Within a test of r2SCAN+U's magnetic order (no splitting calculated), FeGeVO5 (space group C2/c) is found to have an average altermagnetic spin splitting (HSE06) of 0.000 eV.
Si3TeO8 (space group C2) was studied in hybrid DFT (HSE06), where its theoretical band gap equals 5.32 eV.
GdCu2I5 (space group C2/c) was studied in r2SCAN+rVV10, where its max. atomic moment equals 7.00 Bohr magnetons, its saturation magnetic polarisation Js equals 0.30 T and its ferromagnetic stabilization energy relative to the lowest competing magnetic order equals 0.0 meV per magnetic atom.
BaInBi2 (space group Imm2) was studied in DFT-PBE, where its E_form equals -0.47 eV per atom.